Simulation summary

| compound | space group | system | method | remark | result |
|---|---|---|---|---|---|
| monoclinic ordered Sc0.625Ga0.375N | #10 | - | PET-OMat-S (machine-learned potential) | without LO-TO splitting | highest-frequency Γ mode without LO–TO splitting 658 cm^-1 |
| HfZr3Se12 | Cm | +3% uniaxial strain along [010] | HSE06+D3 | - | mean atomic volume 24.5 A^3/atom |
| hexagonal Zr5Tl | #189 | - | GGA-PBEsol | - | DOS near EF (about ±0.2 eV) 0.874 states/eV per atom; relative energy vs. the Cmmm polymorph 52.23 meV atom⁻¹ |
| cubic MnGa4 | #229 | [110], [001] shear strain component = +4.5% | PBEsol+DMFT | not the ground state | largest long-lived d-shell local moment in the paramagnetic state 0.675 μ_B; maximum equal-time d-shell moment 2.000 μ_B; quasiparticle mass renormalisation 1.690 |